Simulation summary

| Crystal | Symmetry | System | Theory | Result |
|---|---|---|---|---|
| Sr4NaB3N6 | Im-3m, cubic | in the NaBa4B3N6 lattice | HSE06 | calculated smallest direct gap 3.242 eV |
| MnLi5 intermetallic | Cmmm, orthorhombic | in the MnPt5 lattice | r2SCAN+rVV10 | density of states within about 0.2 eV of the Fermi level 0.477 states/eV per atom; spin polarisation near the Fermi level -24.08 %; largest spin moment on one atom 4.391 μB |